Simulation summary

Calculations on orthorhombic ordered Mg0.5Zn0.5Sc [Cmmm, #65] with MGGAC yield a density of states within about 0.4 eV of the Fermi level of 0.752 states/eV per atom.
Calculations on tetragonal intermetallic MnGaSn [I4mm, #107] (+1.5% biaxial strain in the (001) plane, other dimensions held) with DFT (LDA) yield a density of states within about 0.4 eV of the Fermi level of 0.775 states/eV per atom and a largest spin moment on one atom of 3.090 μB.
With DFT (r2SCAN), we obtain for monoclinic ordered Mo0.5W0.5Pt5 [C2/m, #12] a density of states within about 0.4 eV of the Fermi level of 0.927 states/eV per atom, a highest zone-centre vibration of the computed cell of 188.1 cm⁻¹ and an energy of mixing from WPt5 and MoPt5 in the Cmmm structure of -0.258 meV/atom.
With HISS, we obtain for orthorhombic zirconium lead germanide (Zr4PbGe) [Imma, #74] a density of states within about 0.4 eV of the Fermi level of 0.579 states/eV per atom.
With DFT (r2SCAN), we obtain for trigonal tantalum niobium sulfide (TaNb5S6) [P-31m, #162] a density of states within about 0.4 eV of the Fermi level of 0.593 states/eV per atom, a highest zone-centre vibration of the computed cell of 376.6 cm⁻¹ and an energy of mixing from NbS and TaS in the P63/mmc structure of -2.036 meV/atom.
Calculations on triclinic copper niobium sulfide (CuNb2S6) [P-1, #2] with DFT (r2SCAN) yield a density of states within about 0.4 eV of the Fermi level of 0.274 states/eV per atom and a highest zone-centre vibration of the computed cell of 427.2 cm⁻¹.
With hybrid DFT (HSE06), we obtain for tetragonal intermetallic Nb3Mo2Co [P4/mmm, #123] a density of states within about 0.4 eV of the Fermi level of 0.570 states/eV per atom.
Calculations on Cr2Ru3Ir3 [Fmmm] with DFT (LDA) yield a density of states within about 0.4 eV of the Fermi level of 1.039 states/eV per atom, a spin polarisation near the Fermi level of 17.56 % and a largest spin moment on one atom of 0.919 μB.